First-principles data

Calculations on As1 La2 Sn1 (space group R-3m, #166) with r2SCAN+rVV10 yield a magnetic moment per atom of 0.00 μ_B/atom.

Calculations on altaite (PbTe) with r2SCAN yield a magnetic moment per atom of 0.00 μ_B/atom.

Calculations on Al1 Ce1 Cu4 (space group Cmmm, #65) with PBEsol yield a magnetic moment per atom of 0.10 μ_B/atom.

Calculations on Co2 Pd1 Pt3 (space group P4/mmm, #123) with r2SCAN yield a magnetic moment per atom of 0.94 μ_B/atom.

With r2SCAN, we obtain for TiNiSi-type MnCoSi a magnetic moment per atom of 1.32 μ_B/atom.

With r2SCAN, we obtain for Dy4 Fe2 N7 (space group C2/m, #12) (remark: 4f moments left out) a magnetic moment per atom of 0.00 μ_B/atom.

With r2SCAN, we obtain for In5 Ni2 Sc4 (space group P2/m, #10) a magnetic moment per atom of 0.00 μ_B/atom.

Calculations on C48 Mg31 Nb1 (space group Cm, #8) with r2SCANh (remark: the magnetic order is undecided) yield a magnetic moment per atom of 0.01 μ_B/atom.

With PBEsol, we obtain for Hf15 Ir16 La8 Sr1 (space group P-4m2, #115) a magnetic moment per atom of 0.00 μ_B/atom.

With r2SCAN, we obtain for Si15 Ti1 Zr48 (space group P1, #1) a magnetic moment per atom of 0.00 μ_B/atom.

With r2SCAN+rVV10, we obtain for Cl6 F2 Na1 Zr2 (space group Immm, #71) a magnetic moment per atom of 0.00 μ_B/atom.

With r2SCAN, we obtain for Ni3 Np2 P4 (space group P-4m2, #115) a magnetic moment per atom of 0.00 μ_B/atom.